First-principles data

According to PBEsol, ZnSnAs2 (zinc tin arsenide) (I-42d, tetragonal) (constrained to the ZnSnP2 lattice) has a computed band-gap energy of 0.4 eV. When unstrained ZnSnAs2 (I-42d) is measured, the band gap is 0.7 eV.
According to r2SCAN, LaFeGe3 (I4mm) (-2.25% biaxial strain in the (001) plane, other dimensions held) has a DOS within ~0.2 eV of EF of 0.451 states/eV per atom, a strain energy per atom of 15.49 meV per atom and an average in-plane stress (tensile positive) of -6.218 GPa.
According to PBEsol, Ca2Co3Au (R-3m, rhombohedral) (+1% (10-10) biaxial strain) has an atomic volume of 16 Å³ per atom.
At the HSE06 level, ScInGa2N4 (Cm) (on the lattice of ScInAl2N4) shows a computed minimum direct energy gap of 3.158 eV.
According to PBEsol, La3AgAl3Ge2 (P-62m, hexagonal) (remark: without LO-TO splitting) has a highest-frequency Γ mode without LO–TO splitting of 258 cm-1.
At the SevenNet-l3i5 (machine-learned potential) level, SnGe2Si (Pmm2, orthorhombic) shows a highest zone-center phonon frequency of the computed cell of 338.7 cm-1.
According to HSE06, SrLa2O2F4 (I4/mmm, tetragonal) has an atomic volume of 15 Å³ per atom.
At the r²SCAN+D4 level, RbNaCa2P2 (P4mm, tetragonal) shows an atomic volume of 31 Å³ per atom.
According to QSGW, MgSc2HfO6 (R-3, rhombohedral) has a computed minimum direct energy gap of 8.187 eV.
According to r2SCAN, CsCl-type YRh has a DOS within ~0.2 eV of EF of 0.508 states/eV per atom and a mean carrier speed at the Fermi energy of 5.154 10⁵ m/s.
At the PET-OMat-S (machine-learned potential) level, Hg2GeSiAs4 (I-4) (+1% uniaxial strain along [001]) shows a strain energy per atom of 0.372 meV per atom and a σ_uniaxial (tensile > 0) of 0.459 GPa.
At the PBEsol level, Cd4HgSeTe4 (R3m, rhombohedral) shows an atomic volume of 33 Å³ per atom.